DFT results

a-InGaO (In:Ga = 1:5), Ga atom (bonded to 5 O; 3.22 Å from the defect) at interstitial H (charge -1; as a hydroxyl; nearest metals Ga at 2.6 Å, In at 2.7 Å, Ga at 2.8 Å, Ga at 3.1 Å and Ga at 3.2 Å) | r2SCAN (remark: such values missed their lab check; a learned potential made the glass; metals trap two of the electrons, and in HSE06 such forms are almost never as stable as charge +1; includes a lasting rearrangement of the glass) | ⁷¹Ga quadrupolar coupling constant C_Q 14.7 MHz | η$_Q$ 0.43
amorphous In-Ga-Zn-O (In:Ga:Zn = 1:4:1), Ga atom (bonded to 5 O at 1.86 to 2.00 Å), defect-free quenched configuration #8 | LAK on r2SCAN geometries (remark: such values missed their lab check; a learned potential made the glass) | ⁷¹Ga quadrupolar coupling constant C_Q -7.4 MHz